Simulation summary

Crystal & Space group & Method & Result \\
\hline
GeIrS & P21/c, no. 14 & r2SCAN & elastic stiffness constant C46 -25.4 GPa \\
C9H8MnO6 & P21, no. 4 & r2SCAN+rVV10 & elastic stiffness constant C44 16.5 GPa; elastic stiffness constant C55 8.6 GPa; elastic stiffness constant C66 14.2 GPa; elastic stiffness constant C15 6.9 GPa; elastic stiffness constant C25 3.8 GPa; elastic stiffness constant C35 3.6 GPa \\